With ωB97M-V/SMD//B3LYP-D4 with no outer waters, we obtain for aqueous [Ni(NH3)6]³⁺ (octahedral, doublet) a lowest Wiberg bond order from Ni to ammonia of 0.23 and a largest Wiberg bond order between Ni and an ammine ligand of 0.39.